Calculated properties

Within PBE, rhombohedral AgCu$_{3}$O$_{2}$ (space group R$\bar{3}$m) is found to have a formation energy from the elements of -0.32 eV per atom.
Within revPBE, monoclinic WPdGe$_{2}$ (space group P2$_{1}$) (remark: doubtful: it includes the strain energy of another functional's geometry) is found to have a formation energy from the elements of -0.05 eV per atom.
Within LDA, orthorhombic Na$_{2}$ZnSiO$_{4}$ (sodium zinc orthosilicate) (space group C222$_{1}$) (remark: doubtful: it includes the strain energy of another functional's geometry) is found to have a formation energy from the elements of -2.50 eV per atom.
monoclinic Ag$_{4}$Mn$_{3}$NiO$_{8}$ (space group C2/m) was studied in PBE+U, where its formation energy from the elements equals -1.21 eV per atom.